Mg2GeSiN4 (I-4) by PBEsol => ΔE<sub>f</sub> -0.95 eV per atom